Computed values

| crystal | symmetry | system | functional | remark | result |
|---|---|---|---|---|---|
| monoclinic CoCrSi2 | P2_1 | (001) slab, slab thickness = 9.1 Å | DFT-PBE | - | near-Fermi-level density of states (DOS, window half-width ≈ 0.2 eV) 0.600 states/eV per atom; DOS spin polarization near EF -30.21 %; largest on-site spin moment 2.606 μB |
| monoclinic HfS4Se4Sn3 | Pm | ultrathin sheet, 2L | PBE+D3(BJ) | - | cleavage energy 0.37 J/m² |
| rutile GeO2 | - | (100) slab, slab thickness = 11.1 Å | DFT-PBEsol | - | valence band maximum below the vacuum level 8.38 eV |
| rhombohedral GaInSe2 | R3m | - | PBE+D3(BJ) | - | computed maximum gap around the Fermi energy 0.325 eV; computed HOMO-LUMO energy gap ΔEHL 0.325 eV |
| trigonal Mg4Se3Te | P3m1 | neutral Se vacancy (site 2 of 3), supercell size: 32 atoms, reference: pure elements | DFT-r2SCAN | doubtful: it includes the strain energy of another functional's geometry | E_form 4.62 eV |
| MoTe4W | - | In substitutional on Mo in a sheet, 1 of 6 replaced | PET-OMat-S (machine-learned potential) | - | substitution energy 1.67 eV |
| trigonal Al2AsCaGa | P3m1 | (11-20) slab, slab thickness = 4.2 Å | DFT-PBE | - | surface energy 0.63 J/m² |
| monoclinic AlGaO3 | - | (100) slab, slab thickness = 17.7 Å | DFT (LDA) | doubtful: it includes the strain energy of another functional's geometry | surface energy 0.86 J/m² |